Computed values

Crystal & Symmetry & Method & Result \\
\hline
tetragonal NiLuP2 & P4/nmm, no. 129 & r2SCAN & mass density 7.899 g cm⁻³; mean nearest-neighbour (NN) spacing 2.475 Å; lattice parameter along the a axis 3.682 Å; cell parameter along the c axis 9.169 Å; mean distance d_avg of the 8 nearest atoms from the Ni site 2.423 Å \\
monoclinic Sr4Ga2Ge2BiAs & Pm, no. 6 & PBEsol & mass density 5.028 g cm⁻³; mean nearest-neighbour (NN) spacing 2.735 Å; lattice parameter along the a axis 7.688 Å; unit cell dimension b 4.253 Å; cell parameter along the c axis 9.650 Å; lattice angle β of the conventional cell 105.8 degrees \\